Formula	Case	Method	Remark	Result
w-MgTe with a 180° domain wall on (21-30)	an IDB* with a kink every 2½ cells, whose step moves those kinks	DFT (r2SCAN)	not checked against measurements	domain-wall energy 75.4 mJ/m²; areal energy barrier for rigid domain-wall motion by one step 55.8 mJ/m²; polarisation change across the domain wall 86.9 μC/cm²
w-Al0.833Sc0.167N with a 180° domain wall on (21-30)	an IDB* with a kink every 2½ cells, whose step moves those kinks, one random arrangement of 216 sites	LDA on r²SCAN+rVV10 geometries	not checked against measurements	domain-wall energy 238 mJ/m²
w-Al0.083In0.917N with a 180° domain wall on (10-10)	the zigzag inversion boundary IDB*, one random arrangement of 216 sites	LDA on r²SCAN+rVV10 geometries	not checked against measurements	domain-wall energy 225 mJ/m²; average domain wall migration barrier per unit area for a one-step advance of a flat wall 409 mJ/m²
w-GaN with a 180° domain wall on (31-40)	an IDB* with a kink every 3½ cells, whose step moves those kinks, at -3% biaxial strain across the polar axis	LDA on r²SCAN+rVV10 geometries	not checked against measurements	domain-wall energy 462.3 mJ/m²; areal energy barrier for rigid domain-wall motion by one step 204.7 mJ/m²
180° ferroelectric domain wall parallel to (100) in the polar orthorhombic (Pca2_1) phase of HfO2	with the tetragonal pattern kept and the polar layers shifted by half a cell, strained across the polar axis by -1.5% along a and 0% along b	DFT-PBEsol	not checked against measurements	domain-wall energy 484.7 mJ/m²; domain-wall migration barrier for a one-step shift of the whole wall, with O staying in its cation tetrahedron 9.2 mJ/m²; change in polarization across the wall, with oxygen staying in its cation tetrahedron 113.1 μC/cm²
w-ZnS with a 180° domain wall on (21-30)	an IDB* with a kink every 2½ cells, whose step moves those kinks, at -2% biaxial strain across the polar axis	LDA on r²SCAN+rVV10 geometries	not checked against measurements	domain-wall energy 238.8 mJ/m²; areal energy barrier for rigid domain-wall motion by one step 115.2 mJ/m²
w-Al0.630Sc0.370N with a 180° domain wall on (21-30)	an IDB* with a kink every 2½ cells, whose step moves those kinks, one random arrangement of 216 sites	r²SCAN on r²SCAN+rVV10 geometries	not checked against measurements	domain-wall energy 193 mJ/m²
the 180° domain wall on (21-30) in wurtzite Al0.750Sc0.250N	an IDB* with a kink every 2½ cells, whose step moves those kinks, one random arrangement of 216 sites	r²SCAN on r²SCAN+rVV10 geometries	not checked against measurements	domain-wall energy 228 mJ/m²